Computed values

Compound & System & Method & Remark & Result \\
\hline
Si in place of one Mo atom 1.2 Å below the Si-terminated hexagonal MoSi2(10-11) surface & Si shifts off the site during geometry optimization & rev-vdW-DF2 & this method missed its lab check on pure metals & substitution energy (Si taken from solid Si, Mo returned to solid Mo) 2.23 eV; segregation energy (from the like site 4.6 Å deep, negative if this site is favored) -1.89 eV \\
substitutional F on one Sc site 2.6 Å below the Sc-terminated ScSi(010) surface & axes c < a < b, F relaxes off the site & BEEF-vdW on rescaled rev-vdW-DF2 geometries & the same calculation in rev-vdW-DF2 missed its lab check on pure metals & substitution energy (F taken from gaseous HF minus ½ H2, Sc returned to solid Sc) 2.36 eV; segregation energy (from the like site 4.8 Å deep, negative if this site is favored) -0.09 eV \\
Zn substituting for one Ta atom at a depth of 3.3 Å in Si-terminated TaSi2(10-12) & - & rev-vdW-DF2 & this method missed its lab check on pure metals & substitution energy (Zn taken from solid Zn, Ta returned to solid Ta) 3.12 eV; segregation energy (from the like site 4.2 Å deep, negative if this site is favored) -0.52 eV \\
substitutional Al on one Si site 4.5 Å below the Si-terminated CoSi2(111) surface & - & rev-vdW-DF2 & this method missed its lab check on pure metals; the thin clean slab is slightly more stable with its upper planes slid & substitution energy (Al taken from solid Al, Si returned to solid Si) 0.09 eV; segregation energy (from the like site 6.1 Å deep, negative if this site is favored) 0.00 eV \\
substitutional Br on one Al site 1.1 Å below the Al-terminated Al3Ta(110) surface & Br shifts off the site during geometry optimization & rev-vdW-DF2 & this method missed its lab check on pure metals; metastable, as the impurity lies lower away from the site & substitution energy (Br taken from gaseous HBr minus ½ H2, Al returned to solid Al) 1.72 eV; segregation energy (from the like site 4.0 Å deep, negative if this site is favored) -2.02 eV \\
one Ag atom filling a monovacancy 1.8 Å beneath the Ir(100) surface & - & rev-vdW-DF2 & this method missed its lab check on pure metals; the real surface reconstructs, unlike this one & substitution energy (Ag taken from solid Ag, Ir returned to solid Ir) 1.70 eV; segregation energy (from the like site 3.8 Å deep, negative if this site is favored) 0.32 eV \\
Ru in place of one Nb atom 4.6 Å below the Nb(110) surface & - & RPBE on rescaled rev-vdW-DF2 geometries & the same calculation in rev-vdW-DF2 missed its lab check on pure metals & substitution energy (Ru taken from solid Ru, Nb returned to solid Nb) -1.06 eV \\
substitutional Zn on one Al site 5.8 Å below the Al-terminated RuAl(100) surface & - & rev-vdW-DF2 & this method missed its lab check on pure metals & substitution energy (Zn taken from solid Zn, Al returned to solid Al) 1.70 eV \\